Relaxed structures from a DFT study of N on Se's site at the Zn core of the 30° Shockley partial in ZnSe (F-43m)

They can include metastable forms and reference structures, such as a clean host or a free molecule. Learned potentials proposed many of the starting structures, and made any amorphous part.

The defect in the dipole's cell (NSe287Zn288, charge +1), relaxed in r2SCAN:
576
Lattice="21.4935 -19.6491 0.9503 20.2659 19.6491 -1.1305 0 0 16.0278" pbc="T T T"
Se 11.01 9.398 -0.546
Zn 27.247 10.22 -0.518
Se 27.238 12.661 -0.473
Se 15.693 6.125 -0.386
Se 22.667 6.125 -0.353
Zn 24.971 6.952 -0.425
Se 17.992 9.391 -0.378
Se 24.939 9.399 -0.428
Zn 13.334 10.208 -0.446
Zn 20.309 10.208 -0.374
Se 13.355 12.679 -0.445
Zn 15.688 13.476 -0.362
Zn 22.635 13.49 -0.376
Zn 22.737 3.677 -0.274
Zn 18.013 6.934 -0.349
Se 20.319 12.665 -0.347
Se 22.679 15.947 -0.296
Zn 18.073 16.767 -0.259
Se 25.26 -0.409 -0.088
Zn 20.592 0.406 -0.111
Zn 25.439 -2.861 0.103
Se 30.21 -3.606 0.217
Se 13.914 -6.976 0.329
Zn 30.187 -6.1 0.312
Zn 11.545 -2.894 0.28
Zn 9.291 -6.201 0.534
Se 9.281 -3.768 0.597
Zn 32.56 -2.895 0.579
Se 37.233 -3.709 0.663
Zn 4.728 -2.867 0.776
Se 39.692 -0.421 0.82
Se 4.875 -0.408 0.949
Se 32.785 -0.422 0.876
Zn 9.403 0.361 0.949
Zn 37.399 0.421 0.857
Zn 2.575 0.429 1
Se 37.545 2.87 1.041
Zn 5.113 3.689 1.209
Zn 33.055 3.758 1.202
Se 30.725 3.028 1.329
Se 33.058 6.19 1.266
Zn 30.748 0.673 1.382
Se 9.81 2.79 1.356
Zn 7.512 6.922 1.395
Zn 28.449 6.946 1.407
Se 12.165 6.066 1.523
Se 28.419 9.393 1.458
Zn 26.089 13.476 1.546
Zn 12.177 3.578 1.56
Zn 26.228 3.702 1.599
Se 26.143 6.141 1.574
Zn 14.487 6.905 1.603
Zn 21.5 6.939 1.649
Se 14.494 9.376 1.566
Se 21.468 9.391 1.628
Zn 16.818 10.192 1.622
Zn 23.78 10.21 1.583
Se 16.841 12.656 1.642
Se 23.777 12.661 1.618
Se 16.951 2.854 1.712
Se 23.934 2.86 1.724
Zn 19.261 3.67 1.738
Se 19.188 6.122 1.661
Zn 19.163 13.477 1.661
Se 19.216 15.937 1.736
Zn 21.537 16.773 1.719
Se 14.851 -0.43 1.916
Se 21.776 -0.415 1.907
Se 28.703 -0.403 1.906
Zn 17.14 0.408 1.891
Zn 24.069 0.418 1.892
Se 24.26 -16.768 2.119
Zn 19.606 -15.95 2.132
Se 19.623 -3.68 2.071
Se 26.641 -3.669 2.131
Zn 14.975 -2.883 2.119
Zn 21.931 -2.866 2.063
Se 19.692 -13.498 2.209
Se 26.662 -13.501 2.231
Zn 22.012 -12.674 2.191
Se 22.038 -10.217 2.206
Zn 17.408 -9.399 2.245
Zn 24.358 -9.403 2.221
Se 17.381 -6.949 2.216
Se 24.354 -6.942 2.18
Zn 19.689 -6.133 2.165
Zn 26.675 -6.137 2.225
Zn 28.966 -2.871 2.176
Zn 15.102 -12.66 2.296
Se 15.101 -10.219 2.329
Se 29.019 -10.248 2.309
Se 31.354 -6.939 2.337
Zn 12.745 -6.163 2.334
Se 12.695 -3.724 2.284
Zn 31.337 -9.421 2.392
Zn 10.458 -9.428 2.479
Se 10.444 -6.992 2.526
Zn 33.692 -6.168 2.512
Se 33.742 -3.696 2.585
Zn 8.154 -2.929 2.617
Zn 36.092 -2.895 2.676
Se 5.839 -3.726 2.76
Zn 40.858 0.422 2.834
Se 8.299 -0.528 2.859
Se 36.248 -0.432 2.862
Zn 33.994 0.46 2.892
Se 1.393 -0.415 2.976
Zn 6.042 0.41 2.991
Zn 36.46 3.708 3.079
Se 6.282 2.851 3.218
Se 34.141 2.885 3.194
Zn 31.916 6.994 3.284
Zn 8.67 3.546 3.386
Zn 29.581 3.785 3.395
Se 8.676 6.049 3.403
Se 29.599 6.201 3.434
Zn 10.992 6.904 3.507
Se 11.005 9.383 3.459
Zn 27.253 10.2 3.475
Se 27.234 12.643 3.53
Se 13.413 2.823 3.61
Se 27.345 2.88 3.65
Se 15.684 6.11 3.618
Zn 24.975 6.947 3.585
Se 17.988 9.384 3.629
Se 24.942 9.392 3.577
Zn 13.331 10.193 3.563
Zn 20.306 10.203 3.634
Se 13.357 12.663 3.572
Zn 15.688 13.47 3.647
Zn 22.632 13.484 3.632
Se 20.45 2.854 3.75
Zn 15.737 3.65 3.69
Zn 22.754 3.676 3.722
Se 22.672 6.123 3.653
Zn 18.006 6.925 3.656
Se 20.316 12.66 3.66
Se 22.672 15.94 3.71
Zn 18.079 16.764 3.752
Se 11.35 -0.541 3.935
Se 18.31 -0.417 3.905
Se 25.24 -0.425 3.92
Zn 13.611 0.378 3.865
Zn 20.606 0.408 3.9
Zn 27.496 0.457 3.884
Se 20.759 -16.774 4.129
Zn 23.09 -15.946 4.119
Se 16.15 -3.689 4.127
Se 23.114 -3.682 4.083
Zn 18.448 -2.868 4.066
Zn 25.428 -2.879 4.112
Se 23.167 -13.49 4.192
Zn 18.554 -12.671 4.223
Zn 25.494 -12.675 4.224
Se 18.564 -10.22 4.245
Se 25.527 -10.213 4.231
Zn 20.878 -9.403 4.211
Se 20.858 -6.947 4.174
Se 27.864 -6.934 4.244
Zn 16.213 -6.139 4.221
Zn 23.173 -6.139 4.175
Se 30.206 -3.619 4.227
Se 16.241 -13.496 4.288
Zn 13.939 -9.411 4.339
Zn 27.854 -9.408 4.294
Se 13.913 -6.97 4.33
Zn 30.188 -6.113 4.322
Zn 11.533 -2.918 4.319
Se 11.629 -10.222 4.467
Zn 9.277 -6.2 4.549
Se 9.255 -3.77 4.622
Zn 32.558 -2.906 4.585
Se 37.239 -3.716 4.678
Zn 4.722 -2.88 4.788
Se 39.712 -0.425 4.836
Se 4.83 -0.419 4.942
Se 32.779 -0.421 4.879
Zn 37.422 0.417 4.88
Zn 2.545 0.434 4.987
Se 37.578 2.864 5.075
Zn 5.096 3.694 5.206
Zn 33.069 3.778 5.224
Se 33.063 6.198 5.283
Zn 30.744 0.667 5.406
Se 9.903 2.791 5.45
Se 30.74 3.029 5.448
Zn 7.504 6.934 5.369
Se 12.186 6.111 5.532
Zn 28.431 6.983 5.461
Se 28.414 9.416 5.478
Zn 12.212 3.646 5.582
Se 26.139 6.14 5.592
Zn 14.51 6.925 5.611
Se 14.501 9.389 5.578
Se 21.471 9.387 5.634
Zn 16.825 10.199 5.629
Zn 23.784 10.208 5.59
Se 23.78 12.659 5.624
Zn 26.095 13.472 5.55
Se 16.949 2.854 5.713
Se 23.91 2.851 5.745
Zn 19.266 3.666 5.742
Zn 26.187 3.703 5.661
Se 19.188 6.119 5.666
Zn 21.501 6.934 5.657
Se 16.844 12.661 5.653
Zn 19.167 13.481 5.67
Se 19.22 15.94 5.749
Zn 21.541 16.777 5.728
Se 14.819 -0.426 5.896
Se 21.773 -0.421 5.921
Se 28.702 -0.41 5.925
Zn 10.288 0.35 5.863
Zn 17.119 0.406 5.879
Zn 24.064 0.408 5.909
Se 24.245 -16.766 6.122
Se 19.619 -3.682 6.081
Se 26.637 -3.674 6.14
Zn 14.979 -2.872 6.124
Zn 21.926 -2.871 6.072
Zn 19.632 -15.949 6.151
Se 19.699 -13.496 6.221
Se 26.655 -13.496 6.228
Zn 22.018 -12.674 6.202
Se 22.041 -10.217 6.216
Zn 24.361 -9.406 6.232
Se 17.379 -6.95 6.224
Se 24.353 -6.944 6.189
Zn 19.687 -6.135 6.174
Zn 26.674 -6.143 6.236
Zn 28.963 -2.886 6.187
Zn 15.114 -12.656 6.305
Se 15.1 -10.216 6.336
Se 29.016 -10.242 6.307
Zn 17.409 -9.399 6.253
Se 31.355 -6.944 6.347
Zn 12.75 -6.18 6.346
Se 12.708 -3.742 6.294
Zn 31.339 -9.426 6.398
Zn 10.464 -9.435 6.488
Se 10.449 -7.001 6.528
Zn 33.691 -6.168 6.522
Se 33.737 -3.694 6.595
Zn 8.146 -2.888 6.656
Zn 36.089 -2.896 6.686
Se 5.843 -3.726 6.768
Se 8.2 -0.451 6.859
Se 36.243 -0.432 6.868
Zn 40.873 0.42 6.855
Zn 5.97 0.467 6.944
Zn 33.989 0.463 6.913
Se 1.413 -0.412 6.996
Zn 36.461 3.707 7.097
Se 6.276 2.895 7.211
Se 34.14 2.886 7.212
Zn 31.916 6.995 7.316
Zn 8.658 3.672 7.366
Se 8.665 6.131 7.396
Zn 29.585 3.79 7.533
Se 29.599 6.204 7.461
Zn 11.002 6.92 7.52
Se 11.008 9.397 7.471
Zn 27.253 10.208 7.503
Se 27.241 12.652 7.541
Se 13.448 2.849 7.618
Se 15.694 6.124 7.628
Zn 24.974 6.947 7.606
Se 17.992 9.39 7.635
Se 24.943 9.393 7.588
Zn 13.333 10.205 7.575
Zn 20.31 10.206 7.639
Se 13.355 12.676 7.587
Zn 22.636 13.488 7.636
Se 27.346 2.878 7.679
Zn 15.764 3.671 7.701
Se 22.671 6.121 7.664
Zn 18.014 6.933 7.664
Se 20.32 12.663 7.666
Zn 15.687 13.475 7.658
Se 22.679 15.945 7.717
Se 20.448 2.853 7.763
Zn 22.754 3.672 7.754
Zn 18.072 16.766 7.76
Se 18.294 -0.415 7.905
Se 25.241 -0.426 7.931
Zn 13.715 0.421 7.914
Zn 20.596 0.405 7.908
Zn 27.497 0.455 7.917
Se 11.471 -0.471 7.97
Zn 23.096 -15.948 8.137
Se 16.147 -3.688 8.134
Se 23.112 -3.683 8.091
Zn 18.445 -2.864 8.075
Zn 25.425 -2.879 8.122
Se 20.766 -16.776 8.153
Se 23.173 -13.492 8.204
Zn 18.553 -12.672 8.232
Zn 25.503 -12.683 8.236
Se 25.529 -10.219 8.241
Zn 20.877 -9.403 8.218
Se 20.857 -6.948 8.181
Zn 16.212 -6.138 8.229
Zn 23.171 -6.139 8.183
Se 30.205 -3.618 8.236
Se 16.24 -13.496 8.299
Se 18.563 -10.22 8.252
Zn 27.859 -9.42 8.306
Se 13.914 -6.972 8.344
Se 27.865 -6.942 8.253
Zn 30.186 -6.112 8.331
Zn 11.545 -2.895 8.294
Zn 13.939 -9.413 8.352
Se 11.628 -10.221 8.48
Zn 9.291 -6.204 8.548
Se 9.282 -3.771 8.61
Zn 32.557 -2.891 8.596
Se 37.232 -3.712 8.69
Zn 4.729 -2.868 8.788
Se 39.695 -0.422 8.841
Se 32.777 -0.414 8.892
Zn 37.403 0.423 8.893
Se 4.876 -0.41 8.962
Zn 2.576 0.429 9.016
Zn 9.404 0.361 8.962
Se 37.552 2.868 9.105
Zn 5.114 3.69 9.223
Zn 33.059 3.753 9.261
Se 33.058 6.187 9.302
Zn 30.751 0.683 9.44
Se 9.811 2.79 9.369
Zn 7.513 6.923 9.411
Se 12.165 6.067 9.537
Zn 28.442 6.957 9.507
Se 28.417 9.401 9.495
Se 30.735 3.037 9.563
Zn 12.177 3.578 9.573
Se 26.141 6.138 9.608
Zn 14.488 6.904 9.618
Se 14.495 9.374 9.584
Se 21.469 9.39 9.64
Zn 16.819 10.191 9.636
Zn 23.781 10.21 9.597
Se 23.778 12.661 9.629
Zn 26.09 13.476 9.557
Se 16.952 2.853 9.725
Zn 26.235 3.701 9.721
Se 19.188 6.121 9.673
Zn 21.5 6.938 9.665
Se 16.843 12.655 9.659
Zn 19.165 13.477 9.675
Zn 21.538 16.773 9.733
Se 23.939 2.857 9.766
Zn 19.263 3.669 9.752
Se 19.217 15.936 9.753
Se 14.851 -0.43 9.931
Se 21.779 -0.416 9.927
Se 28.703 -0.402 9.942
Zn 17.14 0.407 9.905
Zn 24.075 0.414 9.926
Se 24.261 -16.768 10.135
Se 19.623 -3.68 10.087
Se 26.634 -3.67 10.146
Zn 14.975 -2.883 10.135
Zn 21.93 -2.867 10.082
Zn 19.61 -15.95 10.166
Se 19.693 -13.497 10.23
Se 26.663 -13.5 10.247
Zn 22.013 -12.674 10.208
Se 22.038 -10.217 10.223
Zn 24.358 -9.404 10.237
Se 17.38 -6.949 10.231
Se 24.353 -6.943 10.195
Zn 19.688 -6.134 10.182
Zn 26.673 -6.138 10.239
Zn 28.957 -2.87 10.19
Zn 15.102 -12.662 10.317
Se 15.101 -10.22 10.344
Se 29.019 -10.246 10.327
Zn 17.408 -9.4 10.261
Se 12.695 -3.723 10.299
Zn 31.338 -9.417 10.409
Se 31.353 -6.934 10.358
Zn 12.745 -6.162 10.352
Zn 10.459 -9.428 10.501
Se 10.444 -6.992 10.542
Zn 33.685 -6.144 10.535
Se 33.722 -3.667 10.618
Zn 8.154 -2.929 10.63
Zn 36.076 -2.882 10.695
Se 5.84 -3.726 10.772
Se 8.3 -0.528 10.872
Se 36.22 -0.421 10.88
Zn 40.859 0.422 10.853
Se 1.395 -0.415 10.992
Zn 6.044 0.411 11.004
Zn 33.969 0.499 10.955
Zn 36.386 3.7 11.125
Se 6.284 2.852 11.232
Se 34.063 2.908 11.294
Zn 31.893 6.991 11.336
Zn 8.672 3.548 11.4
Se 8.678 6.051 11.418
Se 29.607 6.142 11.491
Zn 10.994 6.907 11.521
Se 11.006 9.387 11.474
Zn 27.245 10.215 11.502
Se 27.231 12.655 11.546
Se 13.412 2.823 11.623
Se 15.684 6.109 11.631
Zn 24.971 6.95 11.617
Se 17.989 9.383 11.642
Se 24.937 9.396 11.594
Zn 13.331 10.201 11.577
Zn 20.307 10.203 11.646
Se 13.357 12.673 11.585
Zn 22.633 13.485 11.644
Se 27.43 2.901 11.721
Zn 15.735 3.649 11.702
Se 22.667 6.124 11.67
Zn 18.005 6.925 11.669
Se 20.318 12.66 11.673
Zn 15.688 13.477 11.661
Se 22.674 15.941 11.722
Se 20.443 2.853 11.767
Zn 22.744 3.677 11.75
Zn 18.075 16.767 11.765
Se 11.349 -0.54 11.95
Se 18.309 -0.419 11.92
Se 25.265 -0.413 11.945
Zn 13.61 0.379 11.879
Zn 20.605 0.407 11.917
Zn 29.771 3.71 11.883
Zn 27.525 0.483 11.957
Zn 23.095 -15.943 12.137
Se 16.15 -3.692 12.142
Se 23.122 -3.676 12.099
Zn 18.448 -2.869 12.083
Zn 25.437 -2.864 12.134
Se 20.767 -16.775 12.154
Se 23.17 -13.488 12.208
Zn 18.542 -12.676 12.241
Zn 25.496 -12.671 12.24
Se 25.529 -10.208 12.247
Zn 20.875 -9.403 12.227
Se 20.86 -6.946 12.189
Zn 16.212 -6.142 12.238
Zn 23.175 -6.134 12.191
Se 30.197 -3.601 12.239
Se 16.23 -13.503 12.308
Se 18.561 -10.223 12.26
Zn 27.855 -9.399 12.31
Se 13.913 -6.974 12.346
Se 27.865 -6.924 12.259
Zn 30.186 -6.094 12.339
Zn 11.533 -2.917 12.334
Zn 13.936 -9.417 12.359
Se 11.626 -10.225 12.485
Zn 9.277 -6.197 12.564
Se 9.255 -3.767 12.636
Zn 32.52 -2.804 12.601
Se 37.235 -3.709 12.69
Zn 4.723 -2.878 12.8
Se 39.701 -0.422 12.85
Se 32.644 -0.308 12.893
Zn 37.408 0.419 12.892
Se 4.832 -0.417 12.955
Zn 2.547 0.434 13.001
Se 37.567 2.865 13.089
Zn 5.101 3.697 13.22
Zn 32.598 3.681 13.302
Se 33.021 6.123 13.302
Zn 30.74 1.149 13.422
N 30.746 3.046 13.445
Zn 7.506 6.939 13.383
Se 9.904 2.792 13.464
Se 12.187 6.112 13.545
Zn 28.446 6.994 13.478
Se 28.41 9.426 13.493
Zn 12.213 3.647 13.596
Se 26.143 6.142 13.606
Zn 14.511 6.925 13.624
Se 14.503 9.39 13.588
Se 21.468 9.39 13.648
Zn 16.827 10.2 13.642
Zn 23.78 10.213 13.604
Se 23.778 12.664 13.638
Zn 26.091 13.481 13.566
Se 16.942 2.852 13.726
Zn 26.196 3.691 13.691
Se 19.183 6.12 13.68
Zn 21.495 6.937 13.67
Se 16.846 12.662 13.663
Zn 19.168 13.482 13.682
Zn 21.543 16.778 13.741
Se 23.91 2.856 13.762
Zn 19.256 3.667 13.754
Se 19.221 15.941 13.759
Se 14.816 -0.427 13.91
Se 21.777 -0.42 13.935
Se 28.831 -0.295 13.946
Zn 10.288 0.352 13.879
Zn 17.116 0.405 13.892
Zn 24.068 0.414 13.924
Se 24.252 -16.765 14.137
Se 19.621 -3.685 14.096
Zn 14.978 -2.872 14.138
Zn 21.928 -2.87 14.087
Zn 19.619 -15.947 14.165
Se 19.697 -13.495 14.235
Se 26.659 -13.494 14.242
Zn 22.017 -12.67 14.216
Se 22.045 -10.211 14.23
Zn 24.365 -9.392 14.246
Se 17.376 -6.961 14.238
Se 24.367 -6.927 14.203
Zn 19.683 -6.14 14.188
Zn 26.689 -6.107 14.249
Se 26.673 -3.63 14.155
Zn 28.997 -2.786 14.195
Zn 15.061 -12.701 14.319
Se 15.085 -10.247 14.35
Se 29.019 -10.236 14.32
Zn 17.392 -9.415 14.267
Se 12.708 -3.742 14.308
Zn 31.341 -9.417 14.411
Se 31.356 -6.934 14.358
Zn 12.75 -6.18 14.36
Zn 10.461 -9.432 14.502
Se 10.448 -6.997 14.542
Zn 33.687 -6.139 14.524
Se 33.724 -3.66 14.584
Zn 8.147 -2.886 14.671
Zn 36.079 -2.88 14.693
Se 5.842 -3.719 14.782
Se 8.201 -0.449 14.874
Se 36.211 -0.419 14.873
Zn 40.872 0.42 14.863
Zn 33.948 0.479 14.888
Se 1.413 -0.411 15.007
Zn 5.97 0.468 14.959
Zn 29.804 3.679 15.049
Zn 36.386 3.704 15.076
Se 6.277 2.896 15.226
Se 34.057 2.902 15.162
Zn 31.892 6.996 15.294
Zn 8.659 3.672 15.38
Se 8.666 6.132 15.409
Se 29.615 6.125 15.427
Zn 11.003 6.921 15.533
Se 13.447 2.849 15.633
Se 27.456 2.92 15.646
Zn 15.762 3.671 15.716
Se 20.436 2.853 15.773
Se 18.291 -0.416 15.917
Zn 13.714 0.422 15.928
Zn 27.507 0.502 15.869
Se 11.471 -0.47 15.985
Zn 23.098 -15.946 16.148
Se 16.146 -3.69 16.146
Se 23.124 -3.675 16.103
Zn 18.444 -2.866 16.087
Se 20.769 -16.776 16.158
Se 23.174 -13.49 16.216
Zn 18.541 -12.676 16.242
Zn 25.504 -12.679 16.249
Zn 20.874 -9.402 16.23
Se 20.861 -6.946 16.194
Zn 16.211 -6.141 16.24
Zn 23.176 -6.133 16.195
Se 16.227 -13.501 16.307
Se 18.56 -10.223 16.264
Se 25.531 -10.214 16.253
Zn 27.86 -9.413 16.318
Se 27.868 -6.934 16.265
Zn 13.937 -9.419 16.361
Se 11.626 -10.221 16.492
